Computed values

According to PBEsol, Ag at the Σ9 (114)[1-10] symmetric tilt grain boundary in fcc Cu (0.92 solute atoms per nm²) (remark: the same calculation in r2SCAN missed its lab check; a lower structure may exist) has a min. E$_{seg}$, E(most stable segregation site) − E(most stable site in bulk Cu) of -0.48 eV.